Formula  Symmetry  System  Theory  Result
tetragonal GaTi8N4 (gallium titanium nitride)  I4/m  -  r2SCAN  electrons per atom (filled shells, N 2p) 4.1; band centre from the Fermi level (filled shells, N 2p) -5.51 eV
trigonal La6MgGe2S14  P3  -  r2SCAN  electrons per atom (filled shells, S 3p) 4.7; band centre from the valence band top (filled shells, S 3p) -1.97 eV
tetragonal La5Ag2Sn intermetallic  I4/mcm  -  r2SCAN  mean Bader charge (La) 1.01 e; mean Bader charge (Ag) -1.52 e; mean Bader charge (Sn) -2.00 e
CaCl2F2  C2/m  -  r2SCAN+rVV10  calculated least direct gap 3.00 eV
orthorhombic Mg3PdAu intermetallic  Cmcm  -  r2SCAN  plasma frequency 6.66 eV; rms Fermi velocity 10.2 ×10⁵ m/s; resistivity times mean free path 11.8 ×10⁻¹⁶ Ω m²; lowest plasma frequency 5.48 eV; highest plasma frequency 7.25 eV; resistivity times mean free path along best axis 10.0 ×10⁻¹⁶ Ω m²
tetragonal Fe2NiPdN (iron nickel palladium nitride)  P4/mmm  -  r2SCAN  nearest neighbours (Ni–N) 1.88 Å; nearest neighbours (Fe–N) 1.93 Å; nearest neighbours (Fe–Pd) 2.70 Å
tetragonal CaCu5In intermetallic  I-4m2  -  r2SCAN  interband ε2 (3 eV) 8.4; interband ε2 (5 eV) 5.2
RhPtBi4  P21/c  -  r2SCAN+rVV10  interband ε2 (0.5 eV) 57; interband ε2 (0.75 eV) 27; interband ε2 (1 eV) 38; interband ε2 (1.25 eV) 49; interband ε2 (1.5 eV) 39; interband ε2 (2 eV) 35
orthorhombic NaAg2Cl4 (sodium silver chloride)  Imma  -  r2SCAN+rVV10  volume 21.7 Å³ per atom
Eu5SiO4Cl6  C2/c  -  r2SCAN  bulk over shear modulus 2.08; longitudinal sound speed 3.70 km/s; transverse sound speed 2.00 km/s; mean sound speed 2.24 km/s; Debye temperature 241 K; minimum lattice thermal conductivity 0.56 W/(m K)
orthorhombic Ti3Pt5 intermetallic  Fmmm  -  r2SCAN  mean Bader basin volume (Ti) 9.5 Å³; mean Bader basin volume (Pt) 18.8 Å³
trigonal ordered Ba0.5Ca0.5AgP  P-3m1  -  r2SCAN  shear modulus 37.3 GPa; Young's modulus 93.2 GPa; Poisson ratio 0.25; density 5.40 g/cm³; hydrostatic bulk modulus 59.0 GPa; universal anisotropy index 0.55
orthorhombic Sr4FeRuO8 (strontium iron ruthenium oxide)  Cmmm  -  HSE06  calculated least direct gap 2.07 eV
tetragonal BaPdSnGe2 (barium palladium tin germanide)  I4mm  -  r2SCAN  mean Bader charge (Ba) 1.26 e; mean Bader charge (Pd) -0.69 e; mean Bader charge (Sn) -0.10 e; mean Bader charge (Ge) -0.23 e
ZrNiIr  Imma  -  r2SCAN  elastic constant (C44) 105 GPa; elastic constant (C55) 122 GPa; elastic constant (C66) 74.4 GPa
orthorhombic BaAu2In intermetallic  Pnma  -  r2SCAN  unscreened plasma energy of free electrons 2.83 eV; least unscreened plasma energy over polarisations 2.04 eV; lowest plasmon 9.20 eV; plasmonic quality −ε1/ε2 at 633 nm 0.32; sunlight absorbed by an opaque piece 41 %; daylight through a 10 nm film 35 %
tetragonal LaPdGaN (lanthanum palladium gallium nitride)  P4/nmm  -  r2SCAN  reflectance (450 nm) 27 %; reflectance (550 nm) 28 %; reflectance (633 nm) 29 %; reflectance (650 nm) 31 %
cubic V2MnRu intermetallic  Fm-3m  -  r2SCAN  mean spins with what they induce (V) 1.29 μB; mean spins with what they induce (Mn) 2.6 μB
K5AuSb2  R-3m  121Sb Mössbauer spectrum  r2SCAN+rVV10  isomer shift against InSb (Sb) 1.08 mm/s; quadrupole coupling (Sb) -5.18 mm/s; field gradient Vzz (Sb) 11.8 ×10²¹ V/m²; field gradient's asymmetry (Sb) 0.00
orthorhombic Y2Rh3Ga9 intermetallic  Cmcm  -  r2SCAN  states at the Fermi level 0.27 per eV per atom
triclinic MgMn2Fe2(PO4)4  P1  -  r2SCAN+U  net magnetic moment 0.00 μB per atom
orthorhombic PtSe2 (platinum diselenide)  Pbca  -  r2SCAN+rVV10  nearest neighbours (Se–Se) 2.42 Å; nearest neighbours (Pt–Se) 2.43 Å
half-Heusler MgNiBi  F-43m  -  r2SCAN  colour CIELAB (L*) 60; colour CIELAB (a*) 3; colour CIELAB (b*) -29; colour CIELAB (C*) 29
orthorhombic Ba2PdPtIn4 intermetallic  Amm2  -  r2SCAN  formation energy -0.73 eV per atom
tetragonal Sc2CrAgC (scandium chromium silver carbide)  P4/mmm  -  r2SCAN  quadrupole coupling size (Cr) 55.2 MHz; highest NQR line (Cr) 27.6 MHz; field gradient Vzz (Ag) 6.57 ×10²¹ V/m²; field gradient's asymmetry (Ag) 0.00; field gradient Vzz (C) -2.14 ×10²¹ V/m²; field gradient's asymmetry (C) 0.00
orthorhombic Ba4AsPO  Cmcm  -  r2SCAN+rVV10  elastic constant (C44) 18.0 GPa; elastic constant (C55) 36.1 GPa; elastic constant (C66) 18.8 GPa
monoclinic Th2C2S  C2/c  -  r2SCAN  calculated band gap with spin-orbit coupling 0.00 eV
monoclinic Rh3Sn4 intermetallic  C2/m  -  r2SCAN  shear modulus 41.5 GPa; Young's modulus 112 GPa; Poisson ratio 0.35; density 9.31 g/cm³; hydrostatic bulk modulus 115 GPa; universal anisotropy index 1.4
orthorhombic Ta2PdTe5 (tantalum palladium telluride)  Cmcm  -  HSE06  calculated band gap with spin-orbit coupling 0.00 eV
monoclinic Sn5GeSe6  C2/m  -  HSE06  calculated band gap 0.00 eV
orthorhombic WAl6 intermetallic  Cmcm  -  r2SCAN  interband ε2 (3 eV) 30; interband ε2 (5 eV) 11
tetragonal LaAg3Al intermetallic  I4mm  -  r2SCAN  shear modulus 13.3 GPa; Young's modulus 37.5 GPa; Poisson ratio 0.42; density 7.41 g/cm³; hydrostatic bulk modulus 73.5 GPa; universal anisotropy index 1.6